Simulation summary

| formula | symmetry | case | theory | result |
|---|---|---|---|---|
| Nb2Sr4O9 | P6_3/m | Sr 3d XPS peak, reference: strontium, in space group 225 | r²SCAN | binding energy from the valence band top 131.12 eV; binding energy shift -3.08 eV; initial state part of the shift -4.86 eV; screening part of the shift 1.79 eV |
| CuGd2O4 | I4/mmm | O 1s XPS peak, reference: IrO2, in space group 136 | r²SCAN | binding energy from the valence band top 528.20 eV; binding energy shift -1.80 eV; initial state part of the shift -2.86 eV; screening part of the shift 1.07 eV |
| Zn4SeS3 | P-43m | S 2p XPS peak, reference: 2H-TaS2, in space group 194 | r²SCAN | binding energy from the valence band top 161.09 eV; binding energy shift 0.28 eV; initial state part of the shift -0.45 eV; screening part of the shift 0.73 eV |
| trigonal Ge2Sb2Te5 | - | Ge 3d XPS peak, reference: germanium, in space group 227 | r²SCAN | binding energy from the valence band top 29.84 eV; binding energy shift 0.48 eV; initial state part of the shift 0.60 eV; screening part of the shift -0.12 eV |
| ZnCdTe2 | P-4m2 | Te 3d5/2 XPS peak | HSE | binding energy from the valence band top 569.01 eV |
| beta-YF3 | - | Y 3d5/2 XPS peak | HSE | binding energy from the valence band top 152.72 eV |
| orthorhombic TaLaO4 | - | O 1s XPS peak, reference: IrO2, in space group 136 | r²SCAN | binding energy from the valence band top 527.71 eV; binding energy shift -2.29 eV; initial state part of the shift -3.70 eV; screening part of the shift 1.41 eV |
| MnSrSbF | P4/nmm | Sb 3d XPS peak, reference: antimony, in space group 166 | r²SCAN | binding energy from the valence band top 527.17 eV; binding energy shift -1.03 eV; initial state part of the shift -1.60 eV; screening part of the shift 0.58 eV |
| C16H12CoN2O6 | P2_1/c | O 1s XPS peak, reference: IrO2, in space group 136 | r²SCAN | binding energy from the valence band top 531.62 eV; binding energy shift 1.62 eV; initial state part of the shift -1.08 eV; screening part of the shift 2.70 eV |
| BiSb3Te6 | R-3m | Bi 4f7/2 XPS peak | HSE | binding energy from the valence band top 156.48 eV |
| Li3NbO4 | I-43m | Nb 3d core level, reference: niobium, in space group 229 | r²SCAN | binding energy from the valence band top 204.34 eV; binding energy shift 2.04 eV; initial state part of the shift -0.13 eV; screening part of the shift 2.17 eV |
| SrSi2O5 | Cmce | Si 2p XPS peak, reference: silicon, in space group 227 | r²SCAN | binding energy from the valence band top 100.64 eV; binding energy shift 1.85 eV; initial state part of the shift -0.21 eV; screening part of the shift 2.06 eV |